Simulation summary

* YPd2Sn (No. 225), structure optimized with r2SCAN: r²SCAN + spin-orbit coupling + Boltzmann transport with a constant mean free path (remark: not checked against measurements; the lattice has imaginary phonons at 295 K in one or more functionals) transverse orbital magnetoresistance Δρ/ρ (averaged over three axes, with field times mean free path at 100 T nm) 1.3 %, transverse orbital magnetoresistance Δρ/ρ (averaged over three axes, with field times mean free path at 1000 T nm) 39 %, longitudinal orbital magnetoresistance Δρ/ρ (averaged over three axes, with field times mean free path at 100 T nm) 1.1 %, longitudinal orbital magnetoresistance Δρ/ρ (averaged over three axes, with field times mean free path at 1000 T nm) 26 %
* SH + H⁻ channel of DEA to gaseous H2S: ωB97M-V//ωB97X-D3(BJ) (remark: not checked against measurements) thermochemical threshold energy at 0 K 3.10 eV
* freestanding ZnO thin film with (0001) orientation and 10 cation layers derived from the wurtzite structure (P63mc), clean slab: r²SCAN+rVV10 (remark: this method missed its lab check; the relaxation didn't fully converge) change from the bulk in the spacing between cation layers 1 and 2 (counted from the polarization's positive face) -2.5 %, change from the bulk in the spacing between cation layers 2 and 3 (counted from the polarization's positive face) -1.3 %, change from the bulk in the spacing between cation layers 3 and 4 (counted from the polarization's positive face) -1.5 %, change from the bulk in the spacing between cation layers 4 and 5 (counted from the polarization's positive face) -1.5 %, change from the bulk in the spacing between cation layers 5 and 6 (counted from the polarization's positive face) -1.1 %, change from the bulk in the spacing between cation layers 6 and 7 (counted from the polarization's positive face) -1.2 %
* a-In-Zn-O (cation ratio In:Zn = 1:3), O atom (neighbours Zn at 1.92 Å (which has 4 O), Zn at 2.04 Å (4 O), Zn at 2.06 Å (5 O), In at 2.20 Å (5 O)), non-defective cell, melt-quench realization 3, spectrum broadened by 1 eV, photon energies calibrated using the experimental ZnO peak: LAK with a full core hole on r²SCAN geometries (remark: not checked against measurements; a learned potential made the glass) peak cross-section of the O K-edge absorption (1st of 3 peaks) 1.10 Mb, peak cross-section of the O K-edge absorption (2nd of 3 peaks) 0.49 Mb, peak cross-section of the O K-edge absorption (3rd of 3 peaks) 0.48 Mb
* ethylene glycol adsorbed on hydroxylated α-Al2O3(0001), with 15.3 bridging OH per nm², intact molecule, surface coverage 0.73 nm^-2: RPBE-D3//r²SCAN+rVV10 (remark: not checked against measurements) adsorption energy (negative if bound) -0.92 eV
* one absorbed water molecule (undissociated or split into a hydroxyl pair) in an amorphous oxide with cation ratio In:Ga:Zn = 2:1:3, mean over sites beside voids, Fermi level at the conduction band minimum, against water vapour: HISS (remark: a learned potential made the glass; not checked against measurements, and a related check on crystals missed; without dispersion) formation energy (charge 0, as two hydroxyls) -1.21 eV, formation energy (charge 0, as a whole molecule) -0.28 eV
* ordered Ge0.25Si0.75 (No. 115), manganese interstitial defect (Mn_i), alloy with ordered site occupancies: r²SCAN with HSE06 band edges (remark: a lower state may be missing; less sure for a partly filled d or f shell; a charge may not be stable; this method missed its lab check) transition level above valence band (+2/+1) 0.26 eV, transition level below conduction band (+2/+1) 0.67 eV
* zinc blende AlN co-doped with 12.5% Mg and 12.5% Hf on the cation sites, zero stress, one Al36Mg6Hf6N48 special quasirandom structure (SQS): DFT-LDA (remark: not checked against measurements) lattice constant a 4.448 Å
* Ca–Pb pair (neutral atoms, isolated), lowest state identified, negative values mean the lead end is negative: scalar-relativistic r²SCAN dipole moment (0.7 Å apart) -2.50 D, dipole moment (0.8 Å apart) -1.68 D, dipole moment (0.9 Å apart) -2.89 D, dipole moment (1 Å apart) -3.61 D, dipole moment (1.1 Å apart) -6.20 D, dipole moment (1.2 Å apart) -7.08 D
* the aqueous cleavage of the Si-N bond of Si(SiH3)(NH2)2-NHSiH3 (a cluster model of silicon-rich nitride) by H3PO4, 3 further explicit waters, etchant at 1 mol/L, associative path: ωB97M-V/SMD//B3LYP-D4 (remark: this method missed its lab check; the change with temperature is unreliable; probably overstates the barrier, as another protonated group would leave first; ωB97M-V's Si-N barriers are far below those from measured etch rates) Gibbs energy barrier at 80 °C (largest rise from the reactants or any minimum reached first) 69.8 kJ/mol, log10 of the Eyring rate per bond in s⁻¹ (80 °C, 1 mol/L of etchant) 2.5, Gibbs energy barrier at 160 °C (largest rise from the reactants or any minimum reached first) 72.7 kJ/mol, log10 of the Eyring rate per bond in s⁻¹ (160 °C, 1 mol/L of etchant) 4.2
* gaseous GeH2(vinyl), name: dihydrido(vinyl)germanium: r²SCAN-D4//ωB97X-D3(BJ) (remark: not checked against measurements) vertical ionization energy 7.95 eV, adiabatic ionization energy 7.27 eV, vertical electron affinity 0.94 eV, adiabatic electron affinity 1.52 eV, anion vertical detachment energy 2.03 eV
* Ni3Si (Pm-3m), N trapped at a vacancy of Si, N next to 1 Si and 4 Ni, including the vacancy's formation, N taken from N2 gas, removed Si referred to the pure element: PBEsol on rescaled r²SCAN geometries (remark: not checked against measurements) solution energy (without zero-point energy) 4.72 eV, solution energy (with zero-point energy from r2SCAN) 4.75 eV